formula & symmetry & functional & mass density [g cm⁻³] & average nearest-neighbor distance [Å] & lattice parameter along the a axis [Å] & c [Å] & avg. NN distance at the Mn site (8 neighbors) [Å] \\
\hline
tetragonal Mn$_{2}$Sc$_{3}$Zn & P4/mmm, tetragonal & DFT-PBEsol & 5.175 & 2.760 & 3.156 & 9.990 & 2.737 \\